Calculated properties

Calculations on N on O's site with added H near the interface of amorphous SiO2 on amorphous InGaZnO4 (3.0 Å into the amorphous InGaZnO4 from interface 1) with TASK (remark: one site in one model; shallow levels aren't counted; the passivant doesn't stay bonded at the defect; includes a wider rearrangement of the stack; a more oxidized form may be more stable) yield an energetically favored charge state with the Fermi level at the top of the valence band of amorphous InGaZnO₄ of 6 e and a q(EF = E_CBM), a-InGaZnO₄ of 0.00 e. With HSE06, we obtain for N on O's site with added H near the interface of amorphous Al2O3 on amorphous InGaZnO4 (6.6 Å into the amorphous InGaZnO4 from interface 2) (remark: one site in one model; shallow levels aren't counted; the passivant doesn't stay bonded at the defect; includes a wider rearrangement of the stack; a more oxidized form may be more stable; its depth differs with its charge) an energetically favored charge state with the Fermi level at the top of the valence band of amorphous InGaZnO₄ of 6 e and a q(EF = E_CBM), a-InGaZnO₄ of 0.00 e.